Simulation summary

Task: estimate the rev-vdW-DF2 result for cyclo[C(C)CHCHC(CC)CHCH] adsorbed on Ru(0001).
Answer: shortest C–Ru bond length between adsorbate and surface 2.01 Å and d_max(C-C) within the adsorbate 1.48 Å